Simulation summary

Crystal  Space group  Functional  Remark  Result
Sc2ZnS4  Fd-3m, cubic  r2SCAN + SOC  The undoped crystal's own electrons and holes change the coefficient by 10 μV/K or more up to 10¹⁸ per cm³ at 900 K, and the second set's often at heavier doping and lower temperature too. Those values hang on the gap, and on giving electrons and holes the same relaxation time. r2SCAN usually makes a gap too narrow. HSE06 gives these bands a gap of 1.53 eV  intrinsic electrical conductivity divided by the relaxation time at 600 K 0.00070 ×10¹⁸ per Ω m s; intrinsic electrical conductivity divided by the relaxation time at 900 K 0.024 ×10¹⁸ per Ω m s
TaO2  I41/a, tetragonal  r2SCAN + SOC  The undoped crystal's own electrons and holes change the coefficient by 10 μV/K or more up to 10¹⁸ per cm³ at 300 K, up to 10²⁰ at 600 K and up to 10²⁰ at 900 K, and the second set's often at heavier doping and lower temperature too. Those values, of which some even have their sign reversed, hang on the gap, and on giving electrons and holes the same relaxation time. r2SCAN usually makes a gap too narrow. HSE06 gives these bands a gap of 1.07 eV  ratio of a-axis electrical conductivity to relaxation time at 300 K without doping 0.0028 ×10¹⁸ per Ω m s; ratio of a-axis electrical conductivity to relaxation time at 600 K without doping 0.32 ×10¹⁸ per Ω m s; ratio of a-axis electrical conductivity to relaxation time at 900 K without doping 2.0 ×10¹⁸ per Ω m s; undoped electrical conductivity over relaxation time along the c axis at 300 K 0.0022 ×10¹⁸ per Ω m s; undoped electrical conductivity over relaxation time along the c axis at 600 K 0.24 ×10¹⁸ per Ω m s; undoped electrical conductivity over relaxation time along the c axis at 900 K 1.5 ×10¹⁸ per Ω m s
Ga4HgAs4S  R3m, rhombohedral  HSE06 + SOC  -  intrinsic electrical conductivity divided by the relaxation time at 600 K 0.00013 ×10¹⁸ per Ω m s; intrinsic electrical conductivity divided by the relaxation time at 900 K 0.0065 ×10¹⁸ per Ω m s
ZrInCuSe2S  Cmcm, orthorhombic  r2SCAN + SOC  The undoped crystal's own electrons and holes change the coefficient by 10 μV/K or more up to 10¹⁸ per cm³ at 600 K and up to 10¹⁹ at 900 K, and the second set's often at heavier doping and lower temperature too. Those values hang on the gap, and on giving electrons and holes the same relaxation time. r2SCAN usually makes a gap too narrow. HSE06 gives these bands a gap of 0.79 eV  ratio of a-axis electrical conductivity to relaxation time at 300 K without doping 0.00040 ×10¹⁸ per Ω m s; ratio of a-axis electrical conductivity to relaxation time at 600 K without doping 0.11 ×10¹⁸ per Ω m s; ratio of a-axis electrical conductivity to relaxation time at 900 K without doping 1.0 ×10¹⁸ per Ω m s; undoped electrical conductivity over relaxation time along the b axis at 300 K 0.00045 ×10¹⁸ per Ω m s; undoped electrical conductivity over relaxation time along the b axis at 600 K 0.078 ×10¹⁸ per Ω m s; undoped electrical conductivity over relaxation time along the b axis at 900 K 0.49 ×10¹⁸ per Ω m s
β-GaSe  P63/mmc, hexagonal  r2SCAN + SOC  -  ratio of a-axis electrical conductivity to relaxation time at 900 K without doping 0.00077 ×10¹⁸ per Ω m s; undoped electrical conductivity over relaxation time along the c axis at 900 K 0.0015 ×10¹⁸ per Ω m s
1T-ZrTe2  P-3m1  r2SCAN + SOC  The undoped crystal's own electrons and holes change the coefficient by 10 μV/K or more up to 10²⁰ per cm³ at 300 K, up to 10²¹ at 600 K and up to 10²¹ at 900 K, and the second set's often at heavier doping and lower temperature too. Those values, of which some even have their sign reversed, hang on the overlap, and on giving electrons and holes the same relaxation time. r2SCAN can close a real gap. HSE06 gives these bands no gap  ratio of a-axis electrical conductivity to relaxation time at 300 K without doping 94 ×10¹⁸ per Ω m s; ratio of a-axis electrical conductivity to relaxation time at 600 K without doping 98 ×10¹⁸ per Ω m s; ratio of a-axis electrical conductivity to relaxation time at 900 K without doping 100 ×10¹⁸ per Ω m s; undoped electrical conductivity over relaxation time along the c axis at 300 K 33 ×10¹⁸ per Ω m s; undoped electrical conductivity over relaxation time along the c axis at 600 K 33 ×10¹⁸ per Ω m s; undoped electrical conductivity over relaxation time along the c axis at 900 K 34 ×10¹⁸ per Ω m s
Ag3O  P-31m, trigonal  r2SCAN + SOC  The undoped crystal's own electrons and holes change the coefficient by 10 μV/K or more up to 10²¹ per cm³ at 300 K, up to 10²¹ at 600 K and up to 10²¹ at 900 K, and the second set's often at heavier doping and lower temperature too. Those values, of which some even have their sign reversed, hang on the overlap, and on giving electrons and holes the same relaxation time. r2SCAN can close a real gap. HSE06 gives these bands no gap  ratio of a-axis electrical conductivity to relaxation time at 300 K without doping 53 ×10¹⁸ per Ω m s; ratio of a-axis electrical conductivity to relaxation time at 600 K without doping 56 ×10¹⁸ per Ω m s; ratio of a-axis electrical conductivity to relaxation time at 900 K without doping 61 ×10¹⁸ per Ω m s; undoped electrical conductivity over relaxation time along the c axis at 300 K 87 ×10¹⁸ per Ω m s; undoped electrical conductivity over relaxation time along the c axis at 600 K 90 ×10¹⁸ per Ω m s; undoped electrical conductivity over relaxation time along the c axis at 900 K 96 ×10¹⁸ per Ω m s
Ba3SbBO3  P63/mmc, hexagonal  r2SCAN + SOC  -  intrinsic electrical conductivity divided by the relaxation time at 900 K 0.00015 ×10¹⁸ per Ω m s
PtOF2  Pca21, orthorhombic  r2SCAN + SOC  The undoped crystal's own electrons and holes change the coefficient by 10 μV/K or more up to 10¹⁸ per cm³ at 600 K and up to 10²⁰ at 900 K, and the second set's often at heavier doping and lower temperature too. Those values, of which some even have their sign reversed, hang on the gap, and on giving electrons and holes the same relaxation time. r2SCAN usually makes a gap too narrow. HSE06 gives these bands a gap of 2.24 eV; The holes are so heavy that they may hop rather than move in bands, which the calculation assumes  intrinsic electrical conductivity divided by the relaxation time at 600 K 0.0023 ×10¹⁸ per Ω m s; intrinsic electrical conductivity divided by the relaxation time at 900 K 0.060 ×10¹⁸ per Ω m s
Mg9Si5  P63/m, hexagonal  r2SCAN + SOC  The undoped crystal's own electrons and holes change the coefficient by 10 μV/K or more up to 10¹⁹ per cm³ at 300 K, up to 10¹⁹ at 600 K and up to 10²⁰ at 900 K, and the second set's often at heavier doping and lower temperature too. Those values, of which some even have their sign reversed, hang on the gap, and on giving electrons and holes the same relaxation time. r2SCAN usually makes a gap too narrow. HSE06 gives these bands a gap of 0.17 eV  intrinsic electrical conductivity divided by the relaxation time at 300 K 0.58 ×10¹⁸ per Ω m s; intrinsic electrical conductivity divided by the relaxation time at 600 K 3.0 ×10¹⁸ per Ω m s; intrinsic electrical conductivity divided by the relaxation time at 900 K 7.1 ×10¹⁸ per Ω m s
Mo2WTe4Se2  P3m1, trigonal  HSE06 + SOC  -  ratio of a-axis electrical conductivity to relaxation time at 600 K without doping 0.0098 ×10¹⁸ per Ω m s; ratio of a-axis electrical conductivity to relaxation time at 900 K without doping 0.16 ×10¹⁸ per Ω m s
Ga2Mg2Se5  P-3m1, trigonal  HSE06 + SOC  -  ratio of a-axis electrical conductivity to relaxation time at 900 K without doping 0.0030 ×10¹⁸ per Ω m s; undoped electrical conductivity over relaxation time along the c axis at 900 K 0.0011 ×10¹⁸ per Ω m s
CuP2  P21/c, monoclinic  r2SCAN + SOC  The undoped crystal's own electrons and holes change the coefficient by 10 μV/K or more up to 10¹⁸ per cm³ at 900 K, and the second set's often at heavier doping and lower temperature too. Those values hang on the gap, and on giving electrons and holes the same relaxation time. r2SCAN usually makes a gap too narrow. HSE06 gives these bands a gap of 1.52 eV  ratio of electrical conductivity to relaxation time along the highest-conductivity axis at 600 K without doping 0.0011 ×10¹⁸ per Ω m s; ratio of electrical conductivity to relaxation time along the highest-conductivity axis at 900 K without doping 0.051 ×10¹⁸ per Ω m s; undoped electrical conductivity over relaxation time along the second principal axis at 600 K 0.00095 ×10¹⁸ per Ω m s; undoped electrical conductivity over relaxation time along the second principal axis at 900 K 0.044 ×10¹⁸ per Ω m s; lowest principal conductivity over scattering time at 600 K without doping 0.00073 ×10¹⁸ per Ω m s; lowest principal conductivity over scattering time at 900 K without doping 0.031 ×10¹⁸ per Ω m s
PdNa2P2O7  C2/c, monoclinic  r2SCAN + SOC  The holes are so heavy that they may hop rather than move in bands, which the calculation assumes  ratio of electrical conductivity to relaxation time along the highest-conductivity axis at 900 K without doping 0.00015 ×10¹⁸ per Ω m s; undoped electrical conductivity over relaxation time along the second principal axis at 900 K 1e-05 ×10¹⁸ per Ω m s; lowest principal conductivity over scattering time at 900 K without doping 2e-06 ×10¹⁸ per Ω m s
Bi4Ca3Ba2  P21/c, monoclinic  r2SCAN + SOC  The undoped crystal's own electrons and holes change the coefficient by 10 μV/K or more up to 10¹⁸ per cm³ at 300 K, up to 10¹⁹ at 600 K and up to 10²⁰ at 900 K, and the second set's often at heavier doping and lower temperature too. Those values hang on the gap, and on giving electrons and holes the same relaxation time. r2SCAN usually makes a gap too narrow. HSE06 gives these bands a gap of 0.31 eV  ratio of electrical conductivity to relaxation time along the highest-conductivity axis at 300 K without doping 0.031 ×10¹⁸ per Ω m s; ratio of electrical conductivity to relaxation time along the highest-conductivity axis at 600 K without doping 0.99 ×10¹⁸ per Ω m s; ratio of electrical conductivity to relaxation time along the highest-conductivity axis at 900 K without doping 3.3 ×10¹⁸ per Ω m s; undoped electrical conductivity over relaxation time along the second principal axis at 300 K 0.030 ×10¹⁸ per Ω m s; undoped electrical conductivity over relaxation time along the second principal axis at 600 K 0.84 ×10¹⁸ per Ω m s; undoped electrical conductivity over relaxation time along the second principal axis at 900 K 2.8 ×10¹⁸ per Ω m s
Ba3Ge2N2  P21/m  HSE06 + SOC  -  intrinsic electrical conductivity divided by the relaxation time at 300 K 94 ×10¹⁸ per Ω m s; intrinsic electrical conductivity divided by the relaxation time at 600 K 94 ×10¹⁸ per Ω m s; intrinsic electrical conductivity divided by the relaxation time at 900 K 93 ×10¹⁸ per Ω m s